Calculations on the CSe₅Y₆ (010) surface [#12] (t_film = 17.8 Å) with r²SCAN+SOC yield a vacuum work function of 2.8 eV.
With PBEsol, we obtain for Pd2Te3 [R-3m] a ΔEf of -0.3 eV atom⁻¹.
With r2SCAN, we obtain for germanium on the boron site (GeB) in BCNa [#194] (on 1 of 18 sublattice sites) a substitutional energy of 3.4 eV.
With HSE06, we obtain for the S₃Sc₂ (001) surface [#70] (t_film = 16.4 Å) an E_vac − E_VBM of 6.1 eV.
Calculations on the Au₂NiPdSn₆ (010) surface [#14] (t_film = 6.4 Å) with r2SCAN yield a mean density of states in a window of roughly ±0.2 eV centred on EF of 0.405 states/eV per atom.
With PBEsol, we obtain for indium on the gallium site (InGa) (site 2 of 3) in CuGa₄La₂Rh₃ [#115] (on 1 of 16 sublattice sites) a substitutional energy of 0.6 eV.
With r2SCAN, we obtain for a neutral titanium antisite on the zirconium site (TiZr) in CrN₄Ti₂Zr [#123] (pure-element reservoirs, 32-atom supercell) an energy of formation of -0.5 eV.
With LDA, we obtain for CrRh₃ [#221] a mean density of states in a window of roughly ±0.2 eV centred on EF of 0.927 states/eV per atom, a ⟨vF⟩ of 4.790 10⁵ m/s, a spin polarization near the Fermi level of 40.01 % and a largest local spin magnetic moment μ_spin of 1.416 Bohr magnetons.